r²SCAN+rVV10 run on orthorhombic Mg2AgLuS4 [Cmmm] finished: net magnetization = 0.00 μB/atom
r2SCAN run on orthorhombic AlMgLiO3(010) [Imm2] finished: specific surface energy = 1.02 J/m2